the reaction CH3CH2I* → CH3CHI* + H* on Ir(111) precovered with 1.9 (Cp) per nm², 1.61 nm² cell by rev-vdW-DF2 (remark: this method missed its lab check on clean surfaces' barriers; the layer has a lower arrangement that the search missed; any barrier to entering the layer is left out; further bonds break past the saddle) => saddle-point energy with respect to the gaseous reactant 0.09 eV
reaction Rh(Me-amd)(CO)2* → Rh(CO)2* + Me-amd* on Rh(111) precovered with 23.5 B per nm², 1.57 nm² cell, Me-amd: N,N'-dimethylacetamidinate by rev-vdW-DF2 (remark: this method missed its lab check on clean surfaces' barriers; the layer has a lower arrangement that the search missed; the surface itself rearranges; the search may have missed a lower arrangement of the layer; DFT didn't follow the whole path) => saddle-point energy with respect to the gaseous reactant -2.31 eV
elementary step (CH3)2NNH2* ⟶ CH3N(CH2)NH2* + H* on a Ru(0001) surface precovered with 1,5-cyclooctadiene at 1.3 nm⁻², 1.59 nm² cell, cod: 1,5-cyclooctadiene by RPBE//rev-vdW-DF2 (remark: any barrier to entering the layer is left out) => saddle-point energy with respect to the gaseous reactant 0.69 eV
dissociation of adsorbed (CH3)3CNH2 into adsorbed (CH3)3CNH and H on Mo(110) with 1.7 preadsorbed ethylbenzene molecules per nm², 1.75 nm² cell, PhEt: ethylbenzene by rev-vdW-DF2 (remark: this method missed its lab check on clean surfaces' barriers; the barrier may be too high, as the path starts above the reactants' lowest state; the layer rearranges into a higher form than its reference, and a lower one may exist; the search may have missed a lower arrangement of the layer; any barrier to entering the layer is left out) => saddle-point energy with respect to the gaseous reactant -0.21 eV